First-principles data

Task: estimate the PBE result for orthorhombic AlO4Ta (Pbcn) (-2% biaxial strain parallel to (100)).
Answer: maximum distance from Al to its first-shell neighbors 1.917 Å and relative change in the (100) interplanar spacing 1.842 %

Q: What does PBE give for Ca2TiNbO6 (P4/mmm)?
A: The near-Fermi-level density of states (DOS, window half-width ≈ 0.2 eV) is 0.216 states/eV per atom.

Q: What does LDA give for rhombohedral HgS2Sc2Te2 (R3m)?
A: The formation enthalpy is -0.96 eV per atom.

Task: estimate the PBEsol result for NaMgNdHg (F-43m) (remark: not the ground state).
Answer: formation enthalpy -0.13 eV per atom

Q: What does MACE-MPA-0 (machine-learned potential) give for 1T-Se2Sn (P-3m1) (remark: doubtful: it includes the strain energy of another functional's geometry)?
A: The formation enthalpy is -0.34 eV per atom.
As measured, it has a formation enthalpy of -121.34 kJ/mol, or -0.41919 eV/atom.

Q: What does PET-OMat-S (machine-learned potential) give for tetragonal BaNb3O9Sr2 (P4/mmm) (+0.8% biaxial strain parallel to (110))?
A: The average volume per atom is 14.0 A^3/atom.

Task: estimate the PET-OMat-S (machine-learned potential) result for tetragonal ordered Cs0.5Rb0.5SnBr3 (P4/mmm).
Answer: formation enthalpy -1.34 eV per atom

Q: What does r2SCAN give for monoclinic MnO6Se2 (P2_1/c)?
A: The shortest bond length from Se to its first coordination sphere is 1.718 Å and the maximum distance from Se to its first-shell neighbors is 1.738 Å.